compound  symmetry  case  functional  remark  result  observed
HfSnO4  C2/c  -  r2SCAN  -  cell volume per atom 11.3 Å^3/atom  -
H1 Na1 Se1  P21/m, No. 11  -  AM05  -  lowest zone-center optical phonon frequency (negative if imaginary) 56.87 cm-1  -
As1 Ga3 N1 P1  Imm2, No. 44  -  r2SCANh  -  computed minimum direct energy gap 0.671 eV  -
intermetallic TiRu2  P-6m2, No. 187  -  LDA  -  computed E_gap 0.00 eV  -
Al4 P3 Sb1  Amm2, No. 38  [100] axis strained uniaxially by -3.6%  r2SCAN  -  longest center-to-vertex distance in the P coordination polyhedron 2.451 Å; average strain perpendicular to the loading direction 0.848 %  -
B3 BeS  -  uniaxially strained by +2% along [110], zero transverse strain  HSE06  -  computed minimum direct energy gap 6.641 eV  -
Ge1 Mg1 O6 Sc2  R-3, No. 148  -  PBEsol  -  static dielectric constant 14.8  -
InGaAl3P5  Imm2  +1% biaxial strain in the (001) plane  HISS  -  computed E_gap 2.58 eV  -
Al2Si2AsP  Cm  -  rev-vdW-DF2  -  computed E_gap 1.21 eV  -
FeO2  P42nm  -  mTASK  -  largest atomic spin magnetic moment 3.414 Bohr magnetons  -
NaCa2InBr6  R3  -  r2SCANh  -  cell volume per atom 33.3 Å^3/atom  -
As2 B1 In2 N1  P3m1, No. 156  -  N12  -  density of states within about 0.2 eV of the Fermi energy 0.124 states/eV per atom  -
sodium lithium oxide (Na2LiO3)  Cm, No. 8  -  r2SCAN  -  cell volume per atom 12.5 Å^3/atom  -
calcium aluminum arsenide (CaAl2As2)  R-3m, No. 166  -  WC  -  cell volume per atom 23.2 Å^3/atom  -
BaSrSTe  R3m  -  rVV10  -  ΔH_f -2.01 eV per atom  -
As1 B5 N2 P2  Imm2, No. 44  -  PBEsol  -  hole effective mass m_h* harmonically averaged over directions 0.272 m_e; G_H 177.6 GPa; aggregate Young's modulus Y (VRH) 415.8 GPa; Voigt-Reuss-Hill Poisson ratio ν_VRH 0.171; empirically predicted hardness H_V 26.82 GPa  -
intermetallic Fe5NiGa2  I4/mmm, No. 139  under biaxial strain of -3% in the (100) plane, other dimensions fixed  PBEsol  -  magnetization M 1.37 μB/atom  -
lanthanum yttrium oxide (LaYO3)  P21/m, No. 11  -  r2SCAN  -  static dielectric constant 12.4  LaYO3 (Pnma): static permittivity = 29 (film, La2O3 and Y2O3 combined 1:1)
gallium indium aluminum nitride (Ga2In2AlN5)  R-3m, No. 166  -  MACE-MPA-0 (machine-learned potential)  without LO-TO splitting  highest optical phonon frequency at Γ 609 cm-1  -
MnNbAl  P63/mmc  -  SevenNet-l3i5 (machine-learned potential)  -  bulk modulus B 128 GPa  -
barium lutetium telluride (BaLuTe2)  R-3m, No. 166  -  r2SCAN  -  density of states within about 0.2 eV of the Fermi energy 0.437 states/eV per atom; average v_F 5.962 10⁵ m/s; ħω_p (directional average) 3.905 eV; unscreened plasma energy in the basal plane 4.038 eV; c-axis Drude plasma frequency 3.623 eV; product of resistivity and electron mean free path, averaged over directions 22.21 10⁻¹⁶ Ω m²  -
tungsten molybdenum tin carbide (W2MoSnC4)  P3m1, No. 156  -  PBEsol  -  lowest zone-center optical phonon frequency (negative if imaginary) 59.06 cm-1  -
Bi1 Li1 O1 Se1  P4/nmm, No. 129  -  HSE06  -  computed E_gap 1.91 eV  -
rubidium potassium aluminum fluoride (RbKAlF5)  Pmmm, No. 47  sheared by +1.5% between the [010] and [100] axes  LDA  -  E_strained − E_unstrained 0.219 meV/atom; shear stress τ 0.286 GPa  -
ScGaAl2N4  Pmm2  +3% biaxial strain in the (001) plane  vdW-DF2  -  computed minimum direct energy gap 2.892 eV  -
HfVC  Fmmm  -  HSE06  -  density of states within about 0.2 eV of the Fermi energy 0.405 states/eV per atom  -
LiScAuGa  F-43m  -  PET-MAD-S 1.6 (machine-learned potential)  -  G_H 35.36 GPa; aggregate Young's modulus Y (VRH) 94.16 GPa; C11 112.0 GPa; C12 83.48 GPa; C44 63.81 GPa; Voigt-Reuss-Hill Poisson ratio ν_VRH 0.331  -
zirconium titanium silicide (ZrTiSi)  I4/mmm, No. 139  -  HSE06  without LO-TO splitting  highest optical phonon frequency at Γ 344 cm-1  -
Ba2EuCaMg2  I4/mmm  -  HSE06  not the ground state  cell volume per atom 44.1 Å^3/atom  -
intermetallic ScNb5  Cmmm, No. 65  -  r2SCAN  -  density of states within about 0.2 eV of the Fermi energy 1.472 states/eV per atom; ħω_p (directional average) 5.000 eV; product of resistivity and electron mean free path, averaged over directions 7.889 10⁻¹⁶ Ω m²  -
Ga1 In3 P2 Sb2  C2, No. 5  -  LDA  -  cell volume per atom 27.4 Å^3/atom  -
tantalum tungsten vanadium carbide (TaWV2C4)  P3m1, No. 156  -  PBEsol  -  C33 767.6 GPa; C44 102.9 GPa; Voigt-Reuss-Hill Poisson ratio ν_VRH 0.293; polycrystalline longitudinal elastic wave velocity v_l 7.042 km s⁻¹; transverse wave speed c_T in a polycrystalline solid 3.807 km s⁻¹; elastic-constant Debye temperature T_D 588.0 K  -